Relaxed structures from a DFT study of these cases:
- a 2-atom Pd cluster on bare Si(100), with buckled dimers (p(2×2))
- a single Pd adatom on bare Si(100), with buckled dimers (p(2×2))
- a 3-atom Pd cluster on bare Si(100), with buckled dimers (p(2×2))
- a 4-atom Pd cluster on bare Si(100), with buckled dimers (p(2×2))
- a 5-atom Pd cluster on bare Si(100), with buckled dimers (p(2×2))
- a 6-atom Pd cluster on bare Si(100), with buckled dimers (p(2×2))

They can include metastable forms and reference structures, such as a clean host or a free molecule. Learned potentials proposed many of the starting structures, and made any amorphous part.

A slab (H16Pd2Si56), relaxed in r2SCAN+rVV10 with the first 32 atoms held:
74
Lattice="10.8715 0 0 0 10.8715 0 0 0 27.7" pbc="T T F"
H 0.814 0.798 2.007
H 6.227 0.815 2
H 1.92 1.904 2.007
H 7.338 1.927 2
H 3.515 3.532 2.007
H 8.969 3.509 2
H 4.622 4.638 2.007
H 10.08 4.621 2
H 6.25 6.233 2.007
H 0.791 6.251 2
H 7.356 7.34 2.007
H 1.903 7.362 2
H 3.533 8.945 2
H 8.951 8.968 2.007
H 4.644 10.056 2
H 10.057 10.074 2.007
Si 0 0 2.928
Si 5.436 0 2.928
Si 2.718 2.718 2.928
Si 8.154 2.718 2.928
Si 0 5.436 2.928
Si 5.436 5.436 2.928
Si 2.718 8.154 2.928
Si 8.154 8.154 2.928
Si 4.077 1.359 4.287
Si 9.513 1.359 4.287
Si 1.359 4.077 4.287
Si 6.795 4.077 4.287
Si 4.077 6.795 4.287
Si 9.513 6.795 4.287
Si 1.359 9.513 4.287
Si 6.795 9.513 4.287
Si 5.464 2.685 5.648
Si 10.843 2.752 5.637
Si 8.174 5.421 5.646
Si 2.697 5.457 5.65
Si 5.412 8.173 5.64
Si 2.731 10.869 5.62
Si 8.142 0.012 5.654
Si 0.029 8.117 5.652
Si 1.347 1.363 6.899
Si 4.069 4.055 6.915
Si 6.779 6.785 6.929
Si 9.52 9.489 6.93
Si 4.082 9.553 7.036
Si 6.807 1.353 7.098
Si 9.508 4.08 7.085
Si 1.366 6.78 7.107
Si 10.869 0.008 8.235
Si 2.676 2.73 8.239
Si 5.406 5.416 8.253
Si 8.132 8.146 8.265
Si 2.728 8.249 8.442
Si 8.181 2.703 8.493
Si 10.846 5.397 8.531
Si 5.45 10.848 8.486
Si 4.293 6.913 9.635
Si 4.011 1.397 9.723
Si 9.663 1.354 9.764
Si 1.392 3.848 9.843
Si 6.757 4.136 9.753
Pd 1.943 6.229 9.785
Si 9.53 6.941 9.773
Si 6.817 9.402 9.802
Si 1.239 9.548 9.76
Si 1.916 0.759 10.523
Si 4.631 3.498 10.484
Si 7.474 6.213 10.534
Si 8.887 10.183 10.469
Si 5.915 7.758 11.227
Si 10.461 8.606 11.203
Si 0.353 2.302 11.296
Si 2.97 4.711 11.474
Pd 3.834 6.825 11.876

A slab (H16Pd2Si56), relaxed in PBEsol with the first 32 atoms held:
74
Lattice="10.8715 0 0 0 10.8715 0 0 0 27.7" pbc="T T F"
H 0.814 0.798 2.007
H 6.227 0.815 2
H 1.92 1.904 2.007
H 7.338 1.927 2
H 3.515 3.532 2.007
H 8.969 3.509 2
H 4.622 4.638 2.007
H 10.08 4.621 2
H 6.25 6.233 2.007
H 0.791 6.251 2
H 7.356 7.34 2.007
H 1.903 7.362 2
H 3.533 8.945 2
H 8.951 8.968 2.007
H 4.644 10.056 2
H 10.057 10.074 2.007
Si 0 0 2.928
Si 5.436 0 2.928
Si 2.718 2.718 2.928
Si 8.154 2.718 2.928
Si 0 5.436 2.928
Si 5.436 5.436 2.928
Si 2.718 8.154 2.928
Si 8.154 8.154 2.928
Si 4.077 1.359 4.287
Si 9.513 1.359 4.287
Si 1.359 4.077 4.287
Si 6.795 4.077 4.287
Si 4.077 6.795 4.287
Si 9.513 6.795 4.287
Si 1.359 9.513 4.287
Si 6.795 9.513 4.287
Si 5.476 2.686 5.611
Si 10.844 2.748 5.647
Si 8.177 5.426 5.64
Si 2.692 5.462 5.632
Si 8.153 10.869 5.623
Si 0.042 8.127 5.654
Si 5.388 8.189 5.65
Si 2.715 10.851 5.661
Si 1.287 1.331 6.946
Si 4.074 4.052 6.857
Si 6.775 6.793 6.907
Si 9.508 9.488 6.932
Si 6.791 1.314 7.015
Si 9.566 4.157 7.077
Si 1.4 6.81 7.1
Si 4.038 9.505 7.109
Si 2.73 2.688 8.171
Si 5.386 5.426 8.195
Si 8.14 8.129 8.24
Si 8.193 2.69 8.317
Si 10.807 10.841 8.339
Si 5.439 10.865 8.445
Si 0.11 5.468 8.553
Si 2.713 8.14 8.577
Si 4.053 1.446 9.676
Si 1.604 4.003 9.732
Si 6.553 4.074 9.717
Si 6.87 9.462 9.686
Si 9.813 1.625 9.787
Pd 8.992 4.585 9.793
Si 4.328 6.84 9.823
Si 9.533 7.02 9.798
Si 1.143 9.448 9.864
Si 1.978 0.674 10.422
Pd 7.516 1.964 10.499
Si 3.744 4.67 10.534
Si 7.357 6.194 10.486
Si 8.808 10.475 10.561
Si 0.635 2.413 11.246
Si 5.935 7.876 11.233
Si 5.11 2.885 11.278
Si 10.282 8.714 11.331

A slab (H16Pd2Si56), relaxed in rev-vdW-DF2 with the first 32 atoms held:
74
Lattice="10.8715 0 0 0 10.8715 0 0 0 27.7" pbc="T T F"
H 0.814 0.798 2.007
H 6.227 0.815 2
H 1.92 1.904 2.007
H 7.338 1.927 2
H 3.515 3.532 2.007
H 8.969 3.509 2
H 4.622 4.638 2.007
H 10.08 4.621 2
H 6.25 6.233 2.007
H 0.791 6.251 2
H 7.356 7.34 2.007
H 1.903 7.362 2
H 3.533 8.945 2
H 8.951 8.968 2.007
H 4.644 10.056 2
H 10.057 10.074 2.007
Si 0 0 2.928
Si 5.436 0 2.928
Si 2.718 2.718 2.928
Si 8.154 2.718 2.928
Si 0 5.436 2.928
Si 5.436 5.436 2.928
Si 2.718 8.154 2.928
Si 8.154 8.154 2.928
Si 4.077 1.359 4.287
Si 9.513 1.359 4.287
Si 1.359 4.077 4.287
Si 6.795 4.077 4.287
Si 4.077 6.795 4.287
Si 9.513 6.795 4.287
Si 1.359 9.513 4.287
Si 6.795 9.513 4.287
Si 8.148 0.003 5.641
Si 5.475 2.687 5.633
Si 10.845 2.747 5.653
Si 8.175 5.426 5.653
Si 2.695 5.459 5.651
Si 0.039 8.125 5.666
Si 5.392 8.189 5.663
Si 2.719 10.851 5.67
Si 4.079 4.056 6.897
Si 6.777 6.795 6.934
Si 1.3 1.341 6.96
Si 9.501 9.483 6.951
Si 6.8 1.329 7.058
Si 9.557 4.143 7.094
Si 1.391 6.804 7.127
Si 4.047 9.513 7.131
Si 2.726 2.695 8.22
Si 5.395 5.435 8.242
Si 8.135 8.13 8.281
Si 10.824 10.832 8.338
Si 8.192 2.712 8.39
Si 5.444 0.001 8.493
Si 0.069 5.463 8.58
Si 2.709 8.15 8.598
Si 4.055 1.456 9.74
Si 9.798 1.563 9.816
Si 1.548 3.994 9.781
Si 6.559 4.105 9.794
Si 6.859 9.45 9.751
Si 4.297 6.839 9.862
Si 9.52 7.028 9.861
Si 1.156 9.469 9.896
Pd 9.009 4.579 10.013
Si 2.001 0.678 10.531
Pd 7.537 1.979 10.619
Si 3.644 4.704 10.632
Si 7.358 6.21 10.64
Si 8.787 10.44 10.676
Si 0.582 2.401 11.312
Si 5.077 2.937 11.331
Si 5.874 7.897 11.312
Si 10.326 8.693 11.403

A slab (H16Pd2Si56), relaxed in PBEsol with the first 32 atoms held:
74
Lattice="10.8715 0 0 0 10.8715 0 0 0 27.7" pbc="T T F"
H 0.814 0.798 2.007
H 6.227 0.815 2
H 1.92 1.904 2.007
H 7.338 1.927 2
H 3.515 3.532 2.007
H 8.969 3.509 2
H 4.622 4.638 2.007
H 10.08 4.621 2
H 6.25 6.233 2.007
H 0.791 6.251 2
H 7.356 7.34 2.007
H 1.903 7.362 2
H 3.533 8.945 2
H 8.951 8.968 2.007
H 4.644 10.056 2
H 10.057 10.074 2.007
Si 0 0 2.928
Si 5.436 0 2.928
Si 2.718 2.718 2.928
Si 8.154 2.718 2.928
Si 0 5.436 2.928
Si 5.436 5.436 2.928
Si 2.718 8.154 2.928
Si 8.154 8.154 2.928
Si 4.077 1.359 4.287
Si 9.513 1.359 4.287
Si 1.359 4.077 4.287
Si 6.795 4.077 4.287
Si 4.077 6.795 4.287
Si 9.513 6.795 4.287
Si 1.359 9.513 4.287
Si 6.795 9.513 4.287
Si 8.134 0.02 5.633
Si 5.466 2.688 5.647
Si 10.856 2.743 5.631
Si 8.174 5.426 5.636
Si 5.411 8.17 5.631
Si 2.728 10.851 5.636
Si 2.696 5.458 5.652
Si 0.03 8.124 5.653
Si 1.353 1.364 6.916
Si 4.085 4.069 6.912
Si 6.79 6.802 6.915
Si 9.513 9.514 6.912
Si 9.581 4.147 7.049
Si 4.007 9.445 7.049
Si 6.805 1.349 7.057
Si 1.363 6.791 7.111
Si 10.823 0.044 8.243
Si 2.708 2.734 8.238
Si 5.421 5.447 8.238
Si 8.11 8.203 8.242
Si 8.258 2.848 8.438
Si 5.305 10.768 8.438
Si 0.045 5.452 8.551
Si 2.702 8.109 8.551
Pd 7.131 1.023 9.484
Si 4.04 1.436 9.707
Si 6.719 4.114 9.707
Si 9.646 1.362 9.777
Si 1.418 3.927 9.834
Si 4.227 6.736 9.834
Si 9.436 6.913 9.777
Si 6.791 9.38 9.776
Si 1.242 9.589 9.778
Si 1.921 0.835 10.485
Si 7.319 6.234 10.484
Si 3.548 4.606 10.63
Si 9.944 9.082 10.558
Si 5.24 2.914 11.149
Si 8.359 10.666 11.243
Si 0.347 2.346 11.274
Si 5.808 7.807 11.274
Pd 6.774 1.378 12.096

A slab (H16Pd2Si56), relaxed in rev-vdW-DF2 with the first 32 atoms held:
74
Lattice="10.8715 0 0 0 10.8715 0 0 0 27.7" pbc="T T F"
H 0.814 0.798 2.007
H 6.227 0.815 2
H 1.92 1.904 2.007
H 7.338 1.927 2
H 3.515 3.532 2.007
H 8.969 3.509 2
H 4.622 4.638 2.007
H 10.08 4.621 2
H 6.25 6.233 2.007
H 0.791 6.251 2
H 7.356 7.34 2.007
H 1.903 7.362 2
H 3.533 8.945 2
H 8.951 8.968 2.007
H 4.644 10.056 2
H 10.057 10.074 2.007
Si 0 0 2.928
Si 5.436 0 2.928
Si 2.718 2.718 2.928
Si 8.154 2.718 2.928
Si 0 5.436 2.928
Si 5.436 5.436 2.928
Si 2.718 8.154 2.928
Si 8.154 8.154 2.928
Si 4.077 1.359 4.287
Si 9.513 1.359 4.287
Si 1.359 4.077 4.287
Si 6.795 4.077 4.287
Si 4.077 6.795 4.287
Si 9.513 6.795 4.287
Si 1.359 9.513 4.287
Si 6.795 9.513 4.287
Si 10.857 2.742 5.644
Si 8.173 5.426 5.647
Si 5.412 8.168 5.643
Si 2.728 10.853 5.647
Si 8.135 0.019 5.653
Si 5.464 2.69 5.663
Si 2.696 5.458 5.664
Si 0.027 8.128 5.666
Si 1.351 1.362 6.939
Si 4.083 4.071 6.938
Si 6.793 6.803 6.939
Si 9.514 9.512 6.946
Si 6.804 1.351 7.089
Si 9.577 4.143 7.07
Si 1.361 6.793 7.134
Si 4.011 9.449 7.07
Si 10.828 0.045 8.281
Si 2.703 2.734 8.27
Si 5.421 5.451 8.27
Si 8.109 8.198 8.281
Si 8.263 2.849 8.483
Si 5.305 10.763 8.483
Si 0.04 5.452 8.582
Si 2.702 8.114 8.582
Pd 7.138 1.016 9.55
Si 4.027 1.433 9.752
Si 9.659 1.359 9.834
Si 6.721 4.127 9.752
Si 9.435 6.907 9.83
Si 6.795 9.366 9.834
Si 1.247 9.591 9.83
Si 1.415 3.933 9.877
Si 4.221 6.739 9.877
Si 1.935 0.817 10.607
Si 7.337 6.218 10.607
Si 3.523 4.63 10.72
Si 9.991 9.035 10.701
Si 5.24 2.914 11.199
Si 8.38 10.645 11.311
Si 0.341 2.364 11.353
Si 5.79 7.813 11.353
Pd 6.78 1.372 12.193

A slab (H16Pd3Si56), relaxed in r2SCAN+rVV10 with the first 32 atoms held:
75
Lattice="10.8715 0 0 0 10.8715 0 0 0 27.7" pbc="T T F"
H 0.814 0.798 2.007
H 6.227 0.815 2
H 1.92 1.904 2.007
H 7.338 1.927 2
H 3.515 3.532 2.007
H 8.969 3.509 2
H 4.622 4.638 2.007
H 10.08 4.621 2
H 6.25 6.233 2.007
H 0.791 6.251 2
H 7.356 7.34 2.007
H 1.903 7.362 2
H 3.533 8.945 2
H 8.951 8.968 2.007
H 4.644 10.056 2
H 10.057 10.074 2.007
Si 0 0 2.928
Si 5.436 0 2.928
Si 2.718 2.718 2.928
Si 8.154 2.718 2.928
Si 0 5.436 2.928
Si 5.436 5.436 2.928
Si 2.718 8.154 2.928
Si 8.154 8.154 2.928
Si 4.077 1.359 4.287
Si 9.513 1.359 4.287
Si 1.359 4.077 4.287
Si 6.795 4.077 4.287
Si 4.077 6.795 4.287
Si 9.513 6.795 4.287
Si 1.359 9.513 4.287
Si 6.795 9.513 4.287
Si 2.72 5.42 5.632
Si 0.021 8.12 5.631
Si 5.418 8.192 5.641
Si 2.725 0.021 5.651
Si 8.132 0.015 5.658
Si 5.477 2.669 5.664
Si 10.823 2.761 5.655
Si 8.173 5.417 5.657
Si 1.368 1.44 6.942
Si 4.092 4.044 6.939
Si 6.805 6.819 6.923
Si 9.534 9.512 6.918
Si 1.343 6.734 7.015
Si 4.108 9.577 7.044
Si 6.808 1.335 7.13
Si 9.463 4.056 7.12
Si 10.851 0.067 8.214
Si 5.483 5.41 8.224
Si 2.718 2.765 8.336
Si 2.732 8.142 8.278
Si 8.179 8.165 8.273
Si 0.004 5.394 8.478
Si 5.428 0.02 8.565
Si 8.133 2.687 8.583
Si 4.2 6.83 9.531
Si 1.246 9.459 9.494
Si 9.673 1.324 9.837
Si 4.013 1.481 9.849
Si 6.568 4.021 9.836
Si 9.446 6.801 9.762
Si 6.812 9.377 9.829
Si 1.276 3.919 9.856
Si 7.4 6.046 10.586
Si 8.876 10.14 10.639
Si 2.059 0.528 10.722
Si 3.205 4.967 10.731
Pd 1.013 6.395 10.681
Si 10.515 8.485 11.053
Si 5.822 7.684 11.156
Si 0.47 2.199 11.276
Si 4.816 3.249 11.253
Pd 1.792 9.188 11.732
Pd 3.581 7.09 11.766

A slab (H16Pd3Si56), relaxed in r2SCAN+rVV10 with the first 32 atoms held:
75
Lattice="10.8715 0 0 0 10.8715 0 0 0 27.7" pbc="T T F"
H 0.814 0.798 2.007
H 6.227 0.815 2
H 1.92 1.904 2.007
H 7.338 1.927 2
H 3.515 3.532 2.007
H 8.969 3.509 2
H 4.622 4.638 2.007
H 10.08 4.621 2
H 6.25 6.233 2.007
H 0.791 6.251 2
H 7.356 7.34 2.007
H 1.903 7.362 2
H 3.533 8.945 2
H 8.951 8.968 2.007
H 4.644 10.056 2
H 10.057 10.074 2.007
Si 0 0 2.928
Si 5.436 0 2.928
Si 2.718 2.718 2.928
Si 8.154 2.718 2.928
Si 0 5.436 2.928
Si 5.436 5.436 2.928
Si 2.718 8.154 2.928
Si 8.154 8.154 2.928
Si 4.077 1.359 4.287
Si 9.513 1.359 4.287
Si 1.359 4.077 4.287
Si 6.795 4.077 4.287
Si 4.077 6.795 4.287
Si 9.513 6.795 4.287
Si 1.359 9.513 4.287
Si 6.795 9.513 4.287
Si 10.844 2.749 5.625
Si 8.138 5.441 5.617
Si 2.733 10.855 5.642
Si 8.133 0.009 5.667
Si 5.472 2.68 5.658
Si 2.716 5.45 5.659
Si 0.034 8.123 5.661
Si 5.406 8.192 5.658
Si 1.359 1.379 6.898
Si 4.122 4.085 6.936
Si 6.785 6.811 6.932
Si 9.517 9.483 6.937
Si 9.444 4.069 6.999
Si 6.786 1.335 7.118
Si 1.419 6.814 7.092
Si 4.09 9.559 7.097
Si 10.869 0.021 8.219
Si 2.763 2.694 8.226
Si 5.469 5.449 8.283
Si 8.148 8.142 8.296
Si 10.748 5.445 8.379
Si 8.156 2.723 8.486
Si 5.42 0.009 8.572
Si 2.777 8.244 8.553
Si 1.151 3.783 9.504
Si 9.574 1.3 9.731
Pd 1.852 6.264 9.652
Si 4.051 1.533 9.84
Si 6.709 4.091 9.79
Si 4.317 6.803 9.828
Si 9.569 6.98 9.805
Si 6.744 9.332 9.831
Si 1.232 9.604 9.769
Pd 9.354 4.593 10.392
Si 8.808 10.114 10.475
Si 1.969 0.779 10.598
Si 7.513 6.142 10.654
Si 3.409 4.797 10.793
Si 0.274 2.276 11.211
Si 5.037 3.2 11.217
Si 10.473 8.646 11.243
Si 5.886 7.712 11.357
Pd 1.259 4.414 11.702

A slab (H16Pd3Si56), relaxed in r2SCAN+rVV10 with the first 32 atoms held:
75
Lattice="10.8715 0 0 0 10.8715 0 0 0 27.7" pbc="T T F"
H 0.814 0.798 2.007
H 6.227 0.815 2
H 1.92 1.904 2.007
H 7.338 1.927 2
H 3.515 3.532 2.007
H 8.969 3.509 2
H 4.622 4.638 2.007
H 10.08 4.621 2
H 6.25 6.233 2.007
H 0.791 6.251 2
H 7.356 7.34 2.007
H 1.903 7.362 2
H 3.533 8.945 2
H 8.951 8.968 2.007
H 4.644 10.056 2
H 10.057 10.074 2.007
Si 0 0 2.928
Si 5.436 0 2.928
Si 2.718 2.718 2.928
Si 8.154 2.718 2.928
Si 0 5.436 2.928
Si 5.436 5.436 2.928
Si 2.718 8.154 2.928
Si 8.154 8.154 2.928
Si 4.077 1.359 4.287
Si 9.513 1.359 4.287
Si 1.359 4.077 4.287
Si 6.795 4.077 4.287
Si 4.077 6.795 4.287
Si 9.513 6.795 4.287
Si 1.359 9.513 4.287
Si 6.795 9.513 4.287
Si 10.844 2.722 5.643
Si 2.721 5.447 5.626
Si 8.138 5.425 5.647
Si 0.023 8.145 5.632
Si 5.4 8.193 5.65
Si 2.743 10.845 5.644
Si 8.135 0.027 5.659
Si 5.482 2.684 5.652
Si 1.335 1.31 6.93
Si 4.098 4.066 6.916
Si 6.731 6.787 6.949
Si 9.504 9.497 6.936
Si 9.457 4.043 7.038
Si 1.403 6.822 7.018
Si 6.809 1.36 7.131
Si 4.105 9.56 7.105
Si 2.74 2.668 8.183
Si 8.06 8.195 8.231
Si 0.011 5.414 8.278
Si 5.362 5.446 8.313
Si 10.837 10.856 8.301
Si 2.748 8.177 8.464
Si 5.472 0.013 8.571
Si 8.141 2.726 8.561
Si 1.395 3.99 9.505
Si 9.546 6.898 9.486
Si 9.619 1.316 9.832
Si 4.072 1.537 9.8
Si 6.71 4.203 9.822
Si 4.202 6.884 9.825
Si 6.874 9.407 9.848
Si 1.372 9.607 9.773
Si 2.046 0.79 10.632
Si 7.591 6.171 10.747
Si 3.027 5.092 10.822
Pd 1.694 7.257 10.777
Si 10.451 8.572 10.91
Si 8.766 10.29 10.944
Si 4.792 3.454 10.967
Si 0.433 2.384 11.107
Si 5.911 7.737 11.205
Pd 0.888 4.638 11.729
Pd 9.767 6.467 11.773

A slab (H16Pd3Si56), relaxed in r2SCAN+rVV10 with the first 32 atoms held:
75
Lattice="10.8715 0 0 0 10.8715 0 0 0 27.7" pbc="T T F"
H 0.814 0.798 2.007
H 6.227 0.815 2
H 1.92 1.904 2.007
H 7.338 1.927 2
H 3.515 3.532 2.007
H 8.969 3.509 2
H 4.622 4.638 2.007
H 10.08 4.621 2
H 6.25 6.233 2.007
H 0.791 6.251 2
H 7.356 7.34 2.007
H 1.903 7.362 2
H 3.533 8.945 2
H 8.951 8.968 2.007
H 4.644 10.056 2
H 10.057 10.074 2.007
Si 0 0 2.928
Si 5.436 0 2.928
Si 2.718 2.718 2.928
Si 8.154 2.718 2.928
Si 0 5.436 2.928
Si 5.436 5.436 2.928
Si 2.718 8.154 2.928
Si 8.154 8.154 2.928
Si 4.077 1.359 4.287
Si 9.513 1.359 4.287
Si 1.359 4.077 4.287
Si 6.795 4.077 4.287
Si 4.077 6.795 4.287
Si 9.513 6.795 4.287
Si 1.359 9.513 4.287
Si 6.795 9.513 4.287
Si 2.726 0.02 5.645
Si 2.72 5.421 5.629
Si 8.178 5.415 5.647
Si 0.018 8.121 5.629
Si 5.422 8.19 5.639
Si 8.127 0.019 5.651
Si 5.472 2.668 5.659
Si 10.828 2.763 5.653
Si 1.373 1.44 6.941
Si 4.091 4.043 6.939
Si 6.818 6.817 6.918
Si 9.525 9.516 6.914
Si 1.346 6.738 7.015
Si 4.108 9.576 7.042
Si 6.803 1.336 7.132
Si 9.463 4.058 7.122
Si 10.844 0.072 8.195
Si 5.498 5.401 8.207
Si 2.718 2.768 8.342
Si 2.734 8.146 8.276
Si 8.177 8.17 8.275
Si 0.013 5.392 8.481
Si 5.421 0.022 8.57
Si 8.132 2.686 8.574
Si 4.185 6.79 9.506
Si 1.274 9.509 9.481
Si 9.656 1.298 9.82
Si 6.585 4.039 9.829
Si 9.459 6.821 9.763
Si 6.794 9.36 9.826
Si 4.019 1.496 9.873
Si 1.258 3.892 9.873
Si 7.409 6.061 10.584
Si 8.856 10.129 10.645
Si 2.057 0.54 10.72
Si 3.194 4.958 10.723
Pd 0.986 6.376 10.675
Si 10.527 8.525 11.02
Si 5.805 7.659 11.127
Si 4.83 3.27 11.241
Si 0.434 2.176 11.288
Pd 3.565 7.091 11.747
Pd 1.79 9.178 11.731

A slab (H16Pd3Si56), relaxed in r2SCAN+rVV10 with the first 32 atoms held:
75
Lattice="10.8715 0 0 0 10.8715 0 0 0 27.7" pbc="T T F"
H 0.814 0.798 2.007
H 6.227 0.815 2
H 1.92 1.904 2.007
H 7.338 1.927 2
H 3.515 3.532 2.007
H 8.969 3.509 2
H 4.622 4.638 2.007
H 10.08 4.621 2
H 6.25 6.233 2.007
H 0.791 6.251 2
H 7.356 7.34 2.007
H 1.903 7.362 2
H 3.533 8.945 2
H 8.951 8.968 2.007
H 4.644 10.056 2
H 10.057 10.074 2.007
Si 0 0 2.928
Si 5.436 0 2.928
Si 2.718 2.718 2.928
Si 8.154 2.718 2.928
Si 0 5.436 2.928
Si 5.436 5.436 2.928
Si 2.718 8.154 2.928
Si 8.154 8.154 2.928
Si 4.077 1.359 4.287
Si 9.513 1.359 4.287
Si 1.359 4.077 4.287
Si 6.795 4.077 4.287
Si 4.077 6.795 4.287
Si 9.513 6.795 4.287
Si 1.359 9.513 4.287
Si 6.795 9.513 4.287
Si 10.851 2.746 5.621
Si 8.143 5.441 5.615
Si 2.741 10.851 5.638
Si 8.131 0.012 5.661
Si 5.468 2.679 5.654
Si 2.712 5.45 5.651
Si 0.028 8.123 5.652
Si 5.408 8.193 5.657
Si 1.37 1.379 6.893
Si 4.115 4.085 6.931
Si 6.793 6.816 6.934
Si 9.514 9.485 6.929
Si 9.452 4.068 6.994
Si 6.786 1.336 7.119
Si 1.417 6.82 7.085
Si 4.093 9.556 7.105
Si 0.01 0.013 8.195
Si 2.761 2.701 8.232
Si 5.472 5.441 8.263
Si 8.149 8.152 8.302
Si 10.74 5.463 8.376
Si 8.159 2.724 8.477
Si 2.769 8.228 8.534
Si 5.42 0.014 8.583
Si 1.125 3.772 9.507
Si 9.555 1.245 9.691
Pd 1.849 6.248 9.679
Si 1.25 9.617 9.747
Si 6.729 4.122 9.772
Si 4.294 6.752 9.804
Si 9.58 7.003 9.828
Si 4.06 1.564 9.86
Si 6.719 9.312 9.86
Pd 9.344 4.601 10.365
Si 8.808 10.058 10.479
Si 1.975 0.796 10.585
Si 7.524 6.181 10.643
Si 3.387 4.768 10.835
Si 0.235 2.237 11.18
Si 5.068 3.223 11.222
Si 5.845 7.682 11.348
Si 10.522 8.651 11.252
Pd 1.237 4.368 11.704

A slab (H16Pd3Si56), relaxed in r2SCAN+rVV10 with the first 32 atoms held:
75
Lattice="10.8715 0 0 0 10.8715 0 0 0 27.7" pbc="T T F"
H 0.814 0.798 2.007
H 6.227 0.815 2
H 1.92 1.904 2.007
H 7.338 1.927 2
H 3.515 3.532 2.007
H 8.969 3.509 2
H 4.622 4.638 2.007
H 10.08 4.621 2
H 6.25 6.233 2.007
H 0.791 6.251 2
H 7.356 7.34 2.007
H 1.903 7.362 2
H 3.533 8.945 2
H 8.951 8.968 2.007
H 4.644 10.056 2
H 10.057 10.074 2.007
Si 0 0 2.928
Si 5.436 0 2.928
Si 2.718 2.718 2.928
Si 8.154 2.718 2.928
Si 0 5.436 2.928
Si 5.436 5.436 2.928
Si 2.718 8.154 2.928
Si 8.154 8.154 2.928
Si 4.077 1.359 4.287
Si 9.513 1.359 4.287
Si 1.359 4.077 4.287
Si 6.795 4.077 4.287
Si 4.077 6.795 4.287
Si 9.513 6.795 4.287
Si 1.359 9.513 4.287
Si 6.795 9.513 4.287
Si 8.133 0.008 5.648
Si 5.459 2.699 5.65
Si 10.859 2.738 5.633
Si 8.18 5.415 5.635
Si 5.395 8.189 5.632
Si 2.734 10.863 5.644
Si 2.703 5.456 5.657
Si 0.028 8.12 5.654
Si 1.374 1.383 6.934
Si 4.103 4.096 6.947
Si 6.801 6.829 6.879
Si 9.514 9.501 6.935
Si 6.775 1.329 7.075
Si 9.529 4.071 7.056
Si 1.359 6.782 7.107
Si 4.051 9.515 7.081
Si 5.48 5.489 8.229
Si 8.16 8.118 8.249
Si 0.043 10.849 8.242
Si 2.732 2.75 8.274
Si 8.187 2.668 8.414
Si 10.842 5.439 8.498
Si 2.684 8.196 8.513
Si 5.397 10.86 8.49
Si 6.86 4.175 9.62
Si 9.636 1.256 9.74
Si 4.208 6.831 9.722
Si 3.91 1.351 9.77
Si 1.352 3.968 9.763
Si 9.37 6.81 9.754
Si 6.835 9.447 9.753
Si 1.138 9.45 9.845
Si 8.925 10.07 10.516
Si 1.799 0.688 10.581
Si 3.322 4.869 10.579
Si 4.944 3.239 10.801
Pd 8.83 3.176 10.905
Si 6.198 7.459 10.856
Si 0.348 2.386 11.246
Pd 7.748 5.778 11.154
Si 10.375 8.406 11.237
Pd 5.071 5.681 12.01
Si 6.763 3.781 12.161

A slab (H16Pd3Si56), relaxed in r2SCAN+rVV10 with the first 32 atoms held:
75
Lattice="10.8715 0 0 0 10.8715 0 0 0 27.7" pbc="T T F"
H 0.814 0.798 2.007
H 6.227 0.815 2
H 1.92 1.904 2.007
H 7.338 1.927 2
H 3.515 3.532 2.007
H 8.969 3.509 2
H 4.622 4.638 2.007
H 10.08 4.621 2
H 6.25 6.233 2.007
H 0.791 6.251 2
H 7.356 7.34 2.007
H 1.903 7.362 2
H 3.533 8.945 2
H 8.951 8.968 2.007
H 4.644 10.056 2
H 10.057 10.074 2.007
Si 0 0 2.928
Si 5.436 0 2.928
Si 2.718 2.718 2.928
Si 8.154 2.718 2.928
Si 0 5.436 2.928
Si 5.436 5.436 2.928
Si 2.718 8.154 2.928
Si 8.154 8.154 2.928
Si 4.077 1.359 4.287
Si 9.513 1.359 4.287
Si 1.359 4.077 4.287
Si 6.795 4.077 4.287
Si 4.077 6.795 4.287
Si 9.513 6.795 4.287
Si 1.359 9.513 4.287
Si 6.795 9.513 4.287
Si 8.124 0.022 5.638
Si 10.863 2.742 5.628
Si 8.182 5.424 5.636
Si 5.42 8.166 5.644
Si 2.734 10.852 5.647
Si 5.452 2.693 5.651
Si 2.685 5.467 5.652
Si 0.025 8.127 5.655
Si 1.362 1.375 6.924
Si 4.066 4.08 6.912
Si 6.816 6.806 6.929
Si 9.502 9.512 6.912
Si 9.596 4.145 7.045
Si 6.774 1.335 7.062
Si 1.363 6.805 7.125
Si 4.028 9.452 7.073
Si 10.854 0.015 8.217
Si 5.439 5.434 8.215
Si 2.719 2.733 8.263
Si 8.16 8.17 8.277
Si 8.215 2.841 8.353
Si 0.039 5.471 8.56
Si 2.7 8.139 8.576
Si 5.262 10.737 8.557
Pd 7.07 1.068 9.486
Si 9.603 1.244 9.733
Si 6.691 4.134 9.666
Si 3.923 1.4 9.792
Si 1.422 3.966 9.832
Si 4.157 6.644 9.839
Si 9.393 6.843 9.817
Si 6.851 9.388 9.825
Si 1.206 9.605 9.822
Si 1.799 0.844 10.663
Si 3.533 4.546 10.693
Si 6.26 7.265 10.666
Si 9.999 8.938 10.696
Pd 8.71 3.265 10.813
Si 5.242 2.883 11.125
Si 0.223 2.458 11.208
Si 7.86 5.656 11.167
Si 8.405 10.614 11.264
Pd 6.903 1.466 12.12
